With HSE06, we obtain for interstitial N in InGaZnO4 (P2/m) (Ga and Zn ordered in rows, charge +2, spin 1/2, about Cs symmetry, nucleus: In with 6 O at 2.11 to 2.23 Å, 4.46 Å from the atom with the most spin, mean of 2 alike) (remark: the sign means little, as η is near 1) a NQCC of ¹¹⁵In of 181 MHz and an EFG asymmetry (V_xx − V_yy)/V_zz of 1. Calculations on Sn on In's site next to a vacancy of In in bixbyite In2O3 (Ia-3) (charge -1, spin 1/2, on the In site with 6 O at a mean 2.18 Å and the In site with 6 O at a mean 2.19 Å, about C1 symmetry, nucleus: In with 6 O at 2.12 to 2.23 Å, 4.7 Å from the atom with the most spin) with HSE06 (remark: this charge is never the stable one; the sign means little, as η is near 1) yield a NQCC of ¹¹⁵In of -112 MHz and an EFG asymmetry (V_xx − V_yy)/V_zz of 0.93.